First-principles data

Crystal & Space group & System & experimental value & Method & Remark & Result \\
\hline
ScBrI$_2$ & C2/m, monoclinic & P = 6 GPa & - & HSE06+D3 & - & calculated band gap 1.9 eV \\
KGaGeS$_4$ & I$\bar{4}$, tetragonal & - & - & PBEsol+SOC & - & calculated band gap 2.8 eV \\
Cd3Zn2S4Se & R3m & -1% uniaxial strain along [11-20] & - & MACE-MPA-0 (machine-learned potential) & - & lowest optical phonon at the zone centre (negative if imaginary) 23.93 cm⁻¹ \\
Na$_8$Se$_3$O & Pm$\bar{3}$m, cubic & - & - & GGA-PBEsol & - & bulk modulus 28 GPa \\
YN$_2$ & C2/c, monoclinic & - & - & GAM & - & volume 13 Å³/atom \\
Mg$_6$TeS$_4$Se & Cm, monoclinic & - & - & GGA-PBEsol & - & bulk modulus 51 GPa \\
Zn$_5$SSe$_4$ & I$\bar{4}$m2, tetragonal & - & - & r2SCAN meta-GGA & - & hole mass (harmonic mean over directions) 0.304 m_e \\
Cd$_2$Zn$_2$SSe$_3$ & Amm2, orthorhombic & - & - & GGA-PBEsol & - & lowest optical phonon at the zone centre (negative if imaginary) 37.28 cm⁻¹ \\
AuGaSn & F$\bar{4}$3m, cubic & keeping the NiGaSn lattice & - & r2SCAN meta-GGA & - & density of states within about 0.2 eV of the Fermi level 0.227 states/eV per atom; mean Fermi velocity 11.49 10⁵ m/s; Drude plasma energy (mean over directions) 6.995 eV; resistivity times mean free path, ρλ (mean over directions) 12.69 10⁻¹⁶ Ω m² \\
LaPt5 & Cmmm & - & - & LDA+U & - & density of states within about 0.4 eV of the Fermi level 0.667 states/eV per atom \\
Ca$_4$NPTe & Cmcm, orthorhombic & keeping the Ca$_4$NAsTe lattice & - & GGA-PBEsol & without LO-TO splitting & highest zone-center phonon frequency 487 cm-1 \\
Ta$_2$Se & P4/nmm, tetragonal & +0.8% strain applied along the [100] axis & - & r2SCAN+D3(BJ) & - & lowest optical phonon at the zone centre (negative if imaginary) 44.05 cm⁻¹ \\
Si4GeSn3 & Cmm2 & +3% biaxial strain in the (001) plane & - & GFN1-xTB (tight binding) & - & energy relative to the unstrained cell 31.34 meV/atom; mean in-plane stress, positive in tension 2.473 GPa \\
MgHfIrAl & F-43m & - & - & r2SCAN meta-GGA & - & lowest optical phonon at the zone centre (negative if imaginary) 116.2 cm⁻¹ \\
V$_2$Rh$_3$ & Immm, orthorhombic & P = 4 GPa & - & HSE06 hybrid DFT & - & calculated band gap 0.0 eV \\
HfSe$_2$I$_2$ & C2/m, monoclinic & - & - & DFT-LDA & doubtful: it includes the strain energy of another functional's geometry & formation energy -1.1 eV/atom \\
LaPt$_5$Al$_2$ & I4/mmm, tetragonal & - & - & vdW-DF3-opt2 & - & density of states within about 0.2 eV of the Fermi level 0.287 states/eV per atom \\
NbRh$_2$Al$_3$ & P4/mmm, tetragonal & - & - & DFT-LDA & - & density of states within about 0.2 eV of the Fermi level 0.398 states/eV per atom \\
KAgAl$_2$S$_4$ & I$\bar{4}$2m, tetragonal & - & - & AK13 & doubtful & hole mass (harmonic mean over directions) 3.636 m_e \\
Rb$_2$ZnF$_6$ & Fm$\bar{3}$m, cubic & keeping the Rb$_2$HgF$_6$ lattice & - & MS-PBEl & doubtful: a missing or small moment may come from starting with too little spin, or none & calculated band gap 0.0 eV \\
chalcopyrite CdSiP$_2$ & - & - & band gap 2.2 eV (chalcopyrite, 298 K) & B3PW91 & - & calculated band gap 2.4 eV \\
InBN2 & P-4m2 & -1.5% uniaxial strain along [001] & - & mBEEF & - & energy relative to the unstrained cell 2.323 meV/atom; uniaxial stress, positive in tension -4.891 GPa \\
Ir$_4$Mg$_4$AlB & C2/m, monoclinic & - & - & r2SCAN meta-GGA & - & density of states within about 0.2 eV of the Fermi level 0.320 states/eV per atom \\
SbTe$_2$ & C2/m, monoclinic & - & - & r2SCAN+D3(BJ) & - & calculated smallest direct gap 0.377 eV \\